{"compound": "(11-20)-oriented rhombohedral CdMnSe2 surface", "space_group": "R3m", "system": "8.6 Å film", "method": "PBE", "valence band maximum below the vacuum level [eV]": 4.87}